crystal; space group; system; method; remark; result
Nb2Cd3P4; P-43m; -; MACE-MPA-0 (machine-learned potential); -; lowest optical phonon at the zone centre (negative if imaginary) 22.91 cm⁻¹
Fe5Ni3; Cmmm; -; EAM (force field); doubtful: it relaxed to a cell whose proportions differ from the given one's by over 8%; lowest optical phonon at the zone centre (negative if imaginary) 85.81 cm⁻¹
InGa2As3; P3m1; -; PBEsol; -; lowest optical phonon at the zone centre (negative if imaginary) 42.48 cm⁻¹
ZrV3N4; Pm-3m; -; MACE-MPA-0 (machine-learned potential); -; lowest optical phonon at the zone centre (negative if imaginary) -129.5 cm⁻¹
PtIrAl; P3m1; -; PET-OMat-S (machine-learned potential); -; lowest optical phonon at the zone centre (negative if imaginary) 65.21 cm⁻¹
CoSe; P63/mmc; at 2 GPa; PET-OMat-S (machine-learned potential); -; lowest optical phonon at the zone centre (negative if imaginary) 90.40 cm⁻¹
InAlPBi; Pmm2; -; PET-MAD-S 1.6 (machine-learned potential); -; lowest optical phonon at the zone centre (negative if imaginary) 55.80 cm⁻¹
ordered Cd0.5Zn0.5O; P3m1; -; PET-OMat-S (machine-learned potential); -; lowest optical phonon at the zone centre (negative if imaginary) 69.87 cm⁻¹
hexagonal WC; -; -1% biaxial strain in the (0001) plane; PET-OMat-S (machine-learned potential); -; lowest optical phonon at the zone centre (negative if imaginary) 579.4 cm⁻¹
ordered Si0.5Ge0.5; P-6m2; -; LDA; -; lowest optical phonon at the zone centre (negative if imaginary) 54.41 cm⁻¹
ordered Sc0.5In0.5N; R-3m; +3% uniaxial strain along [0001], other dimensions held; r²SCAN; -; "lowest optical phonon at the zone centre (negative if imaginary) 119.8 cm⁻¹; mean electronic relative permittivity 8.316; long-wavelength refractive index (mean over directions) 2.884"
Sc2Se2Te; R3m; -1.5% biaxial strain in the (0001) plane; LDA; -; lowest optical phonon at the zone centre (negative if imaginary) 66.22 cm⁻¹